Computed values

beta-gallium(III) oxide, gallium-site potassium (K_Ga), charge -1, spin 1/2, on the Ga site with 6 O at a mean 2.00 Å, about C1 symmetry, nucleus: Ga with 4 O at 1.81 to 1.91 Å, 1.91 Å from the atom with the most spin
functional: r2SCAN on HSE06 geometries
remark: this charge is never the stable one; the isotropic part lacks core polarization; in a test radical the isotropic part was over 25% off the all-electron value
⁶⁹Ga isotropic hyperfine coupling: -73.1 MHz
axial hyperfine coupling constant b of ⁶⁹Ga (with A∥ = a + 2b): 1.58 MHz